First-principles data

polar orthorhombic (Pca21) ZrO2 with Gd on 6.25% of the cation sites and compensating vacancies on 1.56% of the O sites, (001) film, -3% biaxial strain, one Zr30Gd2O63 SQS | r²SCAN+rVV10 | average Bader charge per Gd atom 2.21 e | average Bader charge per Zr atom 2.68 e | average Bader charge per O atom -1.35 e
polar orthorhombic (Pca21) Hf0.5Zr0.5O2 with Gd on 6.25% of the cation sites and compensating vacancies on 1.56% of the O sites, (111) film, +1% biaxial strain, one Hf15Zr15Gd2O63 SQS | r²SCAN+rVV10 | average Bader charge per Gd atom 2.20 e | average Bader charge per Hf atom 2.73 e | average Bader charge per Zr atom 2.69 e | average Bader charge per O atom -1.36 e
antipolar orthorhombic (Pbca) ZrO2 with Gd on 6.25% of the cation sites and compensating vacancies on 1.56% of the O sites, stress-free, one quasi-random Zr30Gd2O63 cell | r²SCAN+rVV10 | average Bader charge per Gd atom 2.19 e | average Bader charge per Zr atom 2.69 e | average Bader charge per O atom -1.35 e
antipolar orthorhombic (Pbca) Hf0.5Zr0.5O2 with Gd on 6.25% of the cation sites, Si on 3.12% of the cation sites and compensating vacancies on 1.56% of the O sites, stress-free, one quasi-random Zr15Hf14Gd2SiO63 cell | r²SCAN+rVV10 | average Bader charge per Gd atom 2.21 e | average Bader charge per Hf atom 2.73 e | average Bader charge per Zr atom 2.68 e | average Bader charge per Si atom 3.30 e | average Bader charge per O atom -1.37 e
antipolar orthorhombic (Pbca) Hf0.5Zr0.5O2 with Gd on 12.5% of the cation sites, Si on 6.25% of the cation sites and compensating vacancies on 3.12% of the O sites, stress-free, one quasi-random Hf13Zr13Gd4Si2O62 cell | r²SCAN+rVV10 | average Bader charge per Gd atom 2.21 e | average Bader charge per Hf atom 2.72 e | average Bader charge per Zr atom 2.68 e | average Bader charge per Si atom 3.30 e | average Bader charge per O atom -1.38 e
monoclinic (P21/c) Hf0.5Zr0.5O2 with Gd on 6.25% of the cation sites and compensating vacancies on 1.56% of the O sites, stress-free, one quasi-random Hf15Zr15Gd2O63 cell | r²SCAN+rVV10 | average Bader charge per Gd atom 2.20 e | average Bader charge per Hf atom 2.72 e | average Bader charge per Zr atom 2.68 e | average Bader charge per O atom -1.35 e
polar Pca2₁ phase of ZrO2 with 3.12 cat.% Gd and 3.12 cat.% Ta, unstressed, disorder represented by a single Zr30GdTaO64 quasirandom cell | r²SCAN+rVV10 | average Bader charge per Gd atom 2.21 e | average Bader charge per Zr atom 2.69 e | average Bader charge per Ta atom 3.04 e | average Bader charge per O atom -1.34 e
antipolar orthorhombic ZrO2 (space group Pbca) in which gadolinium and silicon substitute for 6.25% and 3.12% of the cations, respectively, and 1.56% of the oxygen sites are left empty to compensate, unstressed, disorder represented by a single Zr29Gd2SiO63 quasirandom cell | r²SCAN+rVV10 | average Bader charge per Gd atom 2.21 e | average Bader charge per Zr atom 2.68 e | average Bader charge per Si atom 3.30 e | average Bader charge per O atom -1.36 e
Pca21-phase ZrO2 doped with 12.5% Gd and 6.25% Ti (cation-site basis) and containing 3.12% compensating O vacancies (O-site basis), unstressed, disorder represented by a single Zr26Gd4Ti2O62 quasirandom cell | r²SCAN+rVV10 (remark: the polar phase is strongly distorted) | average Bader charge per Gd atom 2.21 e | average Bader charge per Zr atom 2.68 e | average Bader charge per Ti atom 2.32 e | average Bader charge per O atom -1.34 e
antipolar Pbca-ZrO2 with 6.25% of the host cations replaced by gadolinium and 6.25% by tantalum, unstressed, disorder represented by a single Zr28Gd2Ta2O64 quasirandom cell | r²SCAN+rVV10 | average Bader charge per Gd atom 2.21 e | average Bader charge per Zr atom 2.69 e | average Bader charge per Ta atom 3.04 e | average Bader charge per O atom -1.34 e